Computed values

| Compound | Symmetry | System | Functional | Remark | Result | experimental value |
|---|---|---|---|---|---|---|
| orthorhombic Mg2TiAl | F222 | - | rev-vdW-DF2 | doubtful: it relaxed to a cell whose proportions differ from the given one's by over 8% | net moment 0.0 μB/atom | - |
| bixbyite In2O3 | Ia-3 | - | HSE12s | - | calculated smallest direct gap 2.917 eV | band gap = 2.9 eV (bixbyite, direct) |
| BaAg2SiS2Te2 | C2 | +2.4% biaxial strain in the (001) plane, other dimensions held | GGA-PBEsol | doubtful | mean electronic relative permittivity 8.208; long-wavelength refractive index (mean over directions) 2.865 | - |
| monoclinic Zr2Pt2S2Te5Se | Cm | - | r2SCAN meta-GGA | doubtful: it includes the strain energy of another functional's geometry | energy of mixing from ZrPtSSe3 and ZrPtSTe3 in the Pm structure 25.62 meV/atom | - |